Simulation summary

Task: estimate the HSE06 ΔSCF on r²SCAN geometries result for an In atom (neighbours O at 2.07, 2.09, 2.10, 2.18, 2.20 and 2.55 Å; nearest metal In at 3.01 Å; 2.95 Å from the defect) at interstitial H (charge +1; as a hydroxyl; nearest metals In at 2.4 Å, Zn at 2.6 Å, In at 2.6 Å, In at 2.9 Å and Ga at 3.0 Å) in amorphous In-Ga-Zn-O (In:Ga:Zn = 3:1:1) (remark: not checked against measurements; a learned potential made the glass; without the cell's charged background, about 0.2 eV higher per unit of positive charge).
Answer: ΔBE(In 3d) relative to the In mean in the defect-free film -0.13 eV

Task: estimate the LAK ΔSCF on r²SCAN geometries result for an In atom (neighbours O at 2.03, 2.07, 2.14, 2.21 and 2.28 Å; nearest metal In at 3.08 Å; 2.16 Å from the defect) at an O vacancy (charge +2; the missing O was bonded to 4 In; nearest metals In at 2.1 Å, In at 2.2 Å, In at 2.5 Å, In at 2.6 Å and Zn at 3.4 Å) in amorphous In-Ga-Zn-O (In:Ga:Zn = 10:1:1) (remark: not checked against measurements; a learned potential made the glass; without the cell's charged background, about 0.2 eV higher per unit of positive charge).
Answer: ΔBE(In 3d) relative to the In mean in the defect-free film 0.37 eV

Task: estimate the r²SCAN ΔSCF result for an In atom (with a share of the trapped electrons; neighbours O at 2.14, 2.20, 2.22, 2.30 and 2.53 Å; nearest metal In at 2.93 Å; 2.17 Å from the defect) at an O vacancy holding one H (charge -1; as H on metal; the missing O was bonded to 2 In and 2 Zn; nearest metals In at 1.9 Å, Zn at 2.1 Å, Zn at 2.1 Å, In at 2.2 Å and Zn at 3.5 Å) in amorphous oxide of In and Zn in the atomic ratio 1:2 (remark: not checked against measurements; a learned potential made the glass; it may ionize in a larger cell; metals trap two of the electrons, and in HSE06 such forms are almost never as stable as charge +1; without the cell's charged background, about 0.2 eV higher per unit of positive charge).
Answer: ΔBE(In 3d) relative to the In mean in the defect-free film -0.78 eV

Q: What does PBEsol ΔSCF on r²SCAN geometries give for Se incorporated on the P sublattice in InP (charge +1, atom: In with 3 P at 2.53 Å and 1 Se at 2.72 Å, 2.7 Å from the defect) (remark: such values missed their lab check, which had only other elements; one k-point can split like atoms by about 0.3 eV)?
A: The In 3d XPS chemical shift relative to the defect-free host is 0.48 eV.

Task: estimate the LAK ΔSCF on r²SCAN geometries result for an In atom (neighbours O at 2.06, 2.12, 2.14, 2.21 and 2.29 Å; nearest metal In at 3.12 Å; 2.2 Å from the defect) at an O vacancy (charge +2; the missing O was bonded to 2 In and 1 Ga; nearest metals In at 2.2 Å, In at 2.3 Å, Ga at 2.8 Å, Ga at 3.3 Å and Ga at 3.5 Å) in amorphous In-Ga oxide (In:Ga = 1:2) (remark: not checked against measurements; a learned potential made the glass; includes a lasting rearrangement of the glass; without the cell's charged background, about 0.2 eV higher per unit of positive charge).
Answer: ΔBE(In 3d) relative to the In mean in the defect-free film 0.59 eV

Task: estimate the HSE06 ΔSCF on r²SCAN geometries result for an In atom (with a share of the trapped electrons; neighbours O at 2.11, 2.22, 2.35, 2.45 and 2.49 Å; nearest metal In at 2.74 Å; 5.95 Å from the defect) at interstitial H (charge -1; as a hydroxyl; nearest metals Ga at 2.3 Å, Zn at 2.5 Å, Zn at 3.0 Å, In at 3.2 Å and Zn at 3.4 Å) in amorphous In-Ga-Zn-O (In:Ga:Zn = 1:3:2) (remark: not checked against measurements; a learned potential made the glass; metals trap two of the electrons, and in HSE06 such forms are almost never as stable as charge +1; without the cell's charged background, about 0.2 eV higher per unit of positive charge).
Answer: ΔBE(In 3d) relative to the In mean in the defect-free film -0.86 eV

Q: What does r²SCAN ΔSCF give for an In atom (with a share of the trapped electrons; neighbours O at 2.10, 2.10 and 2.14 Å; nearest metal Zn at 2.59 Å; 3.96 Å from the defect) at interstitial H (charge -1; as a hydroxyl; nearest metals Zn at 2.6 Å, Zn at 2.6 Å, In at 2.6 Å, In at 2.8 Å and In at 2.8 Å) in amorphous In-Ga-Zn-O (In:Ga:Zn = 2:1:3) (remark: not checked against measurements; a learned potential made the glass; it may ionize in a larger cell; metals trap two of the electrons, and in HSE06 such forms are almost never as stable as charge +1; includes a lasting rearrangement of the glass; without the cell's charged background, about 0.2 eV higher per unit of positive charge)?
A: The ΔBE(In 3d) relative to the In mean in the defect-free film is -0.81 eV.

Task: estimate the HSE06 ΔSCF on r²SCAN geometries result for an In atom (with a share of the trapped electrons; neighbours O at 2.13, 2.15, 2.18 and 2.20 Å; nearest metal In at 2.81 Å; 4.08 Å from the defect) at interstitial H (charge -1; as a hydroxyl; nearest metals In at 2.4 Å, In at 2.5 Å, In at 2.6 Å, Zn at 2.6 Å and In at 2.9 Å) in amorphous oxide of In and Zn in the atomic ratio 2:1 (remark: not checked against measurements; a learned potential made the glass; the structure isn't a minimum in HSE06; it may ionize in a larger cell; metals trap two of the electrons, and in HSE06 such forms are almost never as stable as charge +1; includes a lasting rearrangement of the glass; without the cell's charged background, about 0.2 eV higher per unit of positive charge).
Answer: ΔBE(In 3d) relative to the In mean in the defect-free film -0.72 eV